First-principles data

Calculations on Bi$_2$Ca$_2$KCs (space group P4mm, #99) with HSE yield a mean atomic volume of 43.8 Å³ per atom.
Calculations on GaIn$_3$As$_2$Sb$_2$ (space group Amm2, #38) ((010) plane strained biaxially by -1%) with revTPSS yield a calculated band gap E$_g$ of 0.00 eV.